Simulation summary

Task: estimate the PBEsol ΔSCF on r2SCAN+rVV10 geometries result for a surface Zr atom (bonded to 6 O, and to 2 Br of the adsorbate; 1.3 Å below the adsorbate-free surface's top heavy atom) beside reacted Br2 (split into Br (on Zr) and Br (on O and Zr)) on bare (-111) surface of monoclinic ZrO2 (coverage 0.75 per nm²) (remark: its lab check passed, but had no case like this; other products may be lower; less sure for a transition metal in a compound).
Answer: core-level Zr 3d5/2 binding-energy shift (relative to the substrate's own line) 0.01 eV